Computed values

Ti₂LiC (Cm, no. 8) | GAM | density of states within about 0.4 eV of the Fermi energy 0.786 states/eV per atom
Rh₃Ti (Pm-3m, no. 221), -3% uniaxial strain parallel to [001] | rSCAN | density of states within about 0.2 eV of the Fermi energy 0.884 states/eV per atom | Fermi velocity averaged over the Fermi surface 4.196 10⁵ m/s | strain energy 10.32 meV per atom | applied uniaxial stress (σ > 0 for tension) -7.860 GPa